amorphous MgSiO3, reaction Mg-O + HF → Mg-F + H-O of one molecule with one Mg-O bond, at one 2.03 Å bond picked for a low transition state, with the attacked Mg bonded to 5 O, and the leaving O to 1 Si and 2 Mg at angles of 132° and 134° to the bond, before the molecule comes
functional: r2SCAN+rVV10
remark: a learned potential made the glass
Bader charge of the attacked Mg: 1.71 e
Bader charge of the leaving O: -1.64 e